{"compound": "PaYS₄", "space_group": "No. 12", "method": "r²SCAN+rVV10", "mass-specific isochoric heat capacity at 298 K [J/g·K]": 0.306}
{"compound": "ScAuS₂", "space_group": "No. 166", "method": "r²SCAN", "mass-specific isochoric heat capacity at 298 K [J/g·K]": 0.295}
{"compound": "barium magnesium pyrophosphate", "space_group": "No. 14", "method": "r²SCAN", "mass-specific isochoric heat capacity at 298 K [J/g·K]": 0.541}
{"compound": "CuHo₂Ge₄O₁₂", "space_group": "No. 2", "method": "r²SCAN", "mass-specific isochoric heat capacity at 298 K [J/g·K]": 0.398}